First-principles data

compound	space group	case	theory	longest distance from F to its first shell of neighbours [Å]	change in volume [%]
F	#64	at 4 GPa	HSE06+D3	1.387	-23.87